{"formula": "NaAuI4O12", "sg": "C2, monoclinic", "xc": "DFT (r2SCAN)", "magnetic moment per atom [μB per atom]": 0.00}
{"formula": "ScLiO2", "sg": "I41/amd, tetragonal", "xc": "hybrid DFT (HSE06)", "magnetic moment per atom [μB per atom]": 0.00}
{"formula": "Sc2PH2", "sg": "P-3m1, trigonal", "xc": "DFT (r2SCAN)", "magnetic moment per atom [μB per atom]": 0.00}
{"formula": "Al2K3As3", "sg": "P21/m, monoclinic", "xc": "r2SCAN+rVV10", "magnetic moment per atom [μB per atom]": 0.00}
{"formula": "BiYTe8", "sg": "P4mm, tetragonal", "xc": "rev-vdW-DF2", "magnetic moment per atom [μB per atom]": 0.00}
{"formula": "Sc3CuC", "sg": "Pm-3m", "xc": "r2SCAN+rVV10", "magnetic moment per atom [μB per atom]": 0.33}
{"formula": "Fe2KAs2", "sg": "I4/mmm, tetragonal", "xc": "r2SCAN+rVV10", "magnetic moment per atom [μB per atom]": 0.00}
{"formula": "SrCsBr3", "sg": "Pnma, orthorhombic", "xc": "DFT (r2SCAN)", "magnetic moment per atom [μB per atom]": 0.00}